Computed values

Task: estimate the optB86b-vdW result for Cs2LiAlAs2 (Ibam).
Answer: ρ_calc 4.36 g/cc and decomposition energy ΔEd (compound minus competing phases) -56 meV atom⁻¹

Task: estimate the r²SCAN result for RhCu12Ga3 (Pmm2, no. 25).
Answer: ρ_calc 9.21 g/cc, decomposition energy ΔEd (compound minus competing phases) 29 meV atom⁻¹, E_coh per atom 3.91 eV atom⁻¹ and DOS(EF) 0.28 per eV per atom

Q: What does r²SCAN+rVV10 give for Cs2TeS2 (Cmc2_1, no. 36)?
A: The ρ_calc is 4.27 g/cc, the decomposition energy ΔEd (compound minus competing phases) is -38 meV atom⁻¹ and the E_coh per atom is 3.09 eV atom⁻¹.

Q: What does r²SCAN give for Li2Be2O3 (P43212)?
A: The ρ_calc is 2.53 g/cc, the decomposition energy ΔEd (compound minus competing phases) is 9 meV atom⁻¹ and the E_coh per atom is 5.28 eV atom⁻¹.

Task: estimate the r²SCAN+rVV10 result for Sc6CoTe2 (P-62m, no. 189).
Answer: ρ_calc 5.03 g/cc, decomposition energy ΔEd (compound minus competing phases) -7 meV atom⁻¹, E_coh per atom 4.63 eV atom⁻¹ and DOS(EF) 0.95 per eV per atom

Q: What does r²SCAN+U+rVV10 give for Hg2NiF6 (P-3, no. 147)?
A: The ρ_calc is 8.96 g/cc and the decomposition energy ΔEd (compound minus competing phases) is 24 meV atom⁻¹.

Task: estimate the PBEsol result for CdSnAs2 (Pbam, no. 55).
Answer: ρ_calc 5.52 g/cc, decomposition energy ΔEd (compound minus competing phases) 54 meV atom⁻¹ and DOS(EF) 0.01 per eV per atom
In the lab, CdSnAs2 (chalcopyrite, I-42d) shows a density of 5.716 g/cm³ (X-ray).

Task: estimate the r²SCAN+rVV10 result for W3TeS5 (P-62m).
Answer: ρ_calc 7.92 g/cc, decomposition energy ΔEd (compound minus competing phases) 25 meV atom⁻¹ and E_coh per atom 5.52 eV atom⁻¹

Q: What does r²SCAN give for Ga2Nb5N4 (P-6m2)?
A: The ρ_calc is 7.94 g/cc, the decomposition energy ΔEd (compound minus competing phases) is 77 meV atom⁻¹, the E_coh per atom is 6.17 eV atom⁻¹ and the DOS(EF) is 0.35 per eV per atom.

Task: estimate the r²SCAN result for Zr4N5 (C2/m).
Answer: ρ_calc 6.07 g/cc, decomposition energy ΔEd (compound minus competing phases) -6 meV atom⁻¹, E_coh per atom 7.03 eV atom⁻¹ and DOS(EF) 0.22 per eV per atom

Q: What does r²SCAN give for CoTi7O16 (P2_1/m, no. 11)?
A: The ρ_calc is 4.03 g/cc and the E_coh per atom is 6.44 eV atom⁻¹.

Q: What does r²SCAN give for V3FePt2 (P4/mmm, no. 123)?
A: The ρ_calc is 12.27 g/cc, the decomposition energy ΔEd (compound minus competing phases) is 141 meV atom⁻¹, the E_coh per atom is 5.38 eV atom⁻¹ and the DOS(EF) is 0.85 per eV per atom.

Task: estimate the PBEsol result for Ti2WNi (Fm-3m, no. 225).
Answer: ρ_calc 9.88 g/cc, decomposition energy ΔEd (compound minus competing phases) 69 meV atom⁻¹ and DOS(EF) 0.46 per eV per atom

Task: estimate the r²SCAN result for Dy4IrAl (F-43m).
Answer: ρ_calc 9.52 g/cc and DOS(EF) 0.59 per eV per atom

Q: What does r²SCAN+rVV10 give for Cs2AgTaTeS3 (Cc, no. 9)?
A: The ρ_calc is 4.73 g/cc, the decomposition energy ΔEd (compound minus competing phases) is 45 meV atom⁻¹ and the E_coh per atom is 4.24 eV atom⁻¹.

Q: What does r²SCAN+rVV10 give for ordered Hf0.75Zr0.25O2 (P-1, no. 2)?
A: The ρ_calc is 9.09 g/cc, the decomposition energy ΔEd (compound minus competing phases) is 0 meV atom⁻¹ and the E_coh per atom is 7.92 eV atom⁻¹.